When a (11-20) thin film of ZnCdS<sub>2</sub> (film thickness ~8 Å, plane indexed on the ordered lattice, O replacing the outermost S atoms) is calculated with DFT-PBEsol, the computed direct band gap is 1.785 eV.

We ran HSE06@PBE on Mg<sub>2</sub>H<sub>2</sub>O<sub>3</sub> in P-3m1 and found that its computed direct band gap is 6.003 eV.